Simulation summary

[r²SCAN] Y5P4Se in C2/m: Fermi-level DOS projected onto Y 4d orbitals (per eV per Y atom) = 0.29, Fermi-level DOS projected onto P 3p orbitals (per eV per P atom) = 0.059, Fermi-level DOS projected onto Se 4p orbitals (per eV per Se atom) = 0.043
[r²SCAN] Zr₂RhIr₃Si₄ in #115: Fermi-level DOS projected onto Zr 4d orbitals (per eV per Zr atom) = 1.29, Fermi-level DOS projected onto Rh 4d orbitals (per eV per Rh atom) = 0.24, Fermi-level DOS projected onto Ir 5d orbitals (per eV per Ir atom) = 0.31, Fermi-level DOS projected onto Si 3p orbitals (per eV per Si atom) = 0.18
[r²SCAN] Ho₆Ni₂Ga in #71: Fermi-level DOS projected onto Ho 5d orbitals (per eV per Ho atom) = 0.84, Fermi-level DOS projected onto Ni 3d orbitals (per eV per Ni atom) = 0.36, Fermi-level DOS projected onto Ga 4s orbitals (per eV per Ga atom) = 0.036, Fermi-level DOS projected onto Ga 4p orbitals (per eV per Ga atom) = 0.30
[r²SCAN] Ti₂GaC in #160: Fermi-level DOS projected onto Ti 3d orbitals (per eV per Ti atom) = 0.43, Fermi-level DOS projected onto Ga 4s orbitals (per eV per Ga atom) = 0.028, Fermi-level DOS projected onto Ga 4p orbitals (per eV per Ga atom) = 0.12, Fermi-level DOS projected onto C 2p orbitals (per eV per C atom) = 0.023